With BEEF-vdW, we obtain for Pd4Ru2Os (No. 12) a volume of 15 Å³/atom. Calculations on Ga6InCd2Zn3Sr3 (No. 5) with DFT-r2SCAN yield a volume of 22 Å³/atom.